Calculated properties

| Formula | Space group | System | Theory | E(ε) − E(0) [meV atom⁻¹] | Axial stress under uniaxial loading (tensile positive) [GPa] |
|---|---|---|---|---|---|
| Mo3WS8 | Imm2 | +0.75% uniaxial strain along [001] | MACE-MPA-0+D3(BJ) (machine-learned potential) | 0.825 | 1.981 |